First-principles data

1. α-cristobalite SiO₂(101) surface with 4.9 single silanol groups/nm², reaction O-BMe2* + NH3 → O-BMe(NH2)* + CH4 (co-reactant's ligand exchange; following O-H* + BMe3 → O-BMe2* + CH4; the grafted B is bonded to one O of the surface), 1.63 nm² supercell: transition-state theory on HSE06-D3(BJ)//r²SCAN+rVV10 with a CCSD(T) cluster correction (remark: r2SCAN+rVV10 missed its lab check on barriers) log10 of the reaction rate per free site (s⁻¹) from the gas phase at 1 Torr and 100 °C -12.4, log10 of the reaction rate per free site (s⁻¹) from the gas phase at 1 Torr and 200 °C -9.9, log10 of the reaction rate per free site (s⁻¹) from the gas phase at 1 Torr and 300 °C -8.3, log10 of the reaction rate per free site (s⁻¹) from the gas phase at 1 Torr and 400 °C -7.2, base-10 log of the elementary-step rate constant, in s⁻¹, from the adsorbed initial state at 100 °C -12.1, base-10 log of the elementary-step rate constant, in s⁻¹, from the adsorbed initial state at 200 °C -7.1
2. Ge(111) with one H on each top Ge atom, etch step (*Ge)3Ge(NH2) + HCl(g) → (*Ge)2GeCl(NH2) + *GeH (HCl breaking the Ge-Ge back bond), 1.25 nm² surface cell: transition-state theory on ωB97M-V//r²SCAN+rVV10 (remark: r2SCAN+rVV10 missed its lab check on barriers; a higher saddle may lie on the way) log10 of the reaction rate per free site (s⁻¹) from the gas at 1 Torr and 25 °C -23.0, log10 of the reaction rate per free site (s⁻¹) from the gas at 1 Torr and 250 °C -12.1, log10 of the reaction rate per free site (s⁻¹) from the gas at 1 Torr and 600 °C -6.1, log10 of the kinetic constant in s⁻¹ for the adsorbed molecule passing over the barrier at 25 °C -21.0, log10 of the kinetic constant in s⁻¹ for the adsorbed molecule passing over the barrier at 250 °C -6.4, log10 of the kinetic constant in s⁻¹ for the adsorbed molecule passing over the barrier at 600 °C 1.5